At the EAM (force field) level, tetragonal AlNi6Mo (P4/mmm) (remark: without LO-TO splitting) shows a highest Γ-point phonon frequency of 331 1/cm.

According to GFN1-xTB (tight binding), tetragonal ordered Ga0.75Al0.25N (I-42m) (uniaxial strain ∥ [001]: -3%) has a strain energy of 3.537 meV per atom and a tension-positive uniaxial stress of -2.904 GPa.

According to DFT-PBEsol, orthorhombic ordered Sn0.5Si0.5O2 (Cmmm) has a formation energy of -2.15 eV atom⁻¹.

At the GW (G0W0 from r²SCAN) level, tetragonal ordered Zr0.5Ti0.5AgIn (P-4m2) (remark: doubtful: the gap is so narrow that the bands may be crossed or inverted) shows a calculated electronic band gap of 0.09 eV.

According to QSGW, ZrGeO4 (Cmmm) has a calculated electronic band gap of 4.39 eV.

At the DFT-HSE06 level, tetragonal CuAuAl4 (I422) (keeping the Mg4AuCu lattice) shows a calculated electronic band gap of 0.00 eV.

According to WC, trigonal ordered Zn0.5Hg0.5Se0.25Te0.75 (P3m1) has a volume of 29.8 Å^3/atom.

At the r²SCAN+rVV10 level, orthorhombic Pd3LiNaO4 (Imm2) shows a volume of 11.6 Å^3/atom.

At the DFT-r2SCAN level, trigonal AlInScN3 (P3m1) (uniaxial strain ∥ [1-100]: -1.5%) shows an a of 3.098 angstrom, a c of 7.662 angstrom, a crystallographic density Dx of 5.905 g/cm3, an average nearest-neighbor distance of 2.148 angstrom, a shortest Al–neighbor distance in the first coordination shell of 2.074 angstrom and a largest Al–ligand distance in the first coordination shell of 2.145 angstrom.

At the MACE-MPA-0 (machine-learned potential) level, cubic GaMn3 (Fm-3m) shows a volume of 12.4 Å^3/atom.

According to DFT-HSE06, Pd2PtSe6 (R-3) has a DOS near EF (about ±0.4 eV) of 0.269 states/eV per atom.

According to DFT-PBEsol, rhombohedral GaVO3 (R-3) (keeping the VAlO3 lattice) has a DOS near EF (about ±0.2 eV) of 0.531 states/eV per atom, a spin polarization near the Fermi level of 97.67 % and a maximum site-projected spin moment of 1.512 μ_B.

At the HSEsol level, monoclinic Hf2H4SeS3 (Cm) shows a calculated electronic band gap of 1.61 eV.

According to WC, Al4PAs3 (I-42m) has a harmonic average of the effective mass of holes over crystal directions of 0.257 m_e.

At the DFT-r2SCAN level, monoclinic GaAg3P2O8 (C2/m) (remark: doubtful) shows a harmonic average of the effective mass of holes over crystal directions of 2.993 m_e.

According to DFT-PBEsol, tetragonal Cu2BaP4 (I4/mmm) has an elastic stiffness constant C33 of 119.8 GPa, an elastic stiffness constant C44 of 30.92 GPa, a Poisson's ratio (Hill) of 0.354, a speed of sound (longitudinal, polycrystalline) of 5.049 km/s, a S-wave velocity of the polycrystalline material of 2.401 km/s and a Debye characteristic temperature from elastic data of 304.2 K.

According to DFT-r2SCAN, monoclinic ReBa2H7 (Cm) ((001) plane strained biaxially by -1.6%) has a volume of 14.2 Å^3/atom.

At the DFT-r2SCAN level, rhombohedral GaRuSr2 (R3m) shows a formation energy of -0.23 eV atom⁻¹.

According to DFT-r2SCAN, Ag2Hg2P2Se5S3 (P1) has a crystallographic density Dx of 5.699 g/cm3, an average nearest-neighbor distance of 2.272 angstrom, an a of 6.494 angstrom, a lattice parameter b of 6.681 angstrom, a c of 7.857 angstrom and an average distance between each S atom and its closest neighbour of 2.055 angstrom.

At the DFT-PBEsol level, rhombohedral RhInNa2Cl6 (R3) shows a volume of 25.2 Å^3/atom.

According to PET-MAD-S 1.6 (machine-learned potential), orthorhombic AlGa2N2P (Imm2) ((001) plane strained biaxially by +2.4%) has a volume of 14.0 Å^3/atom.

At the DFT-PBEsol level, tetragonal Ga2MoVSc2 (P-4m2) (remark: doubtful) shows a maximum site-projected spin moment of 0.092 μ_B.

According to DFT-PBEsol, ZrMoSi (Fmmm) has a DOS near EF (about ±0.2 eV) of 0.730 states/eV per atom, a Hill-averaged shear modulus GH of 107.5 GPa, a Hill-averaged Young's modulus of 268.9 GPa, a Drude ħω_p (rms average over x, y and z) of 3.603 eV, a direction-averaged ρλ of 14.07 10⁻¹⁶ Ω m² and a Poisson's ratio (Hill) of 0.251.

At the PBEsol+DMFT level, Ni2In (Fd-3m) shows a largest long-lived d-shell local moment in the paramagnetic state of 0.185 μ_B, a highest instantaneous on-site magnetic moment of the d electrons of 1.013 μ_B and a quasiparticle mass enhancement factor m*/mb of 1.716.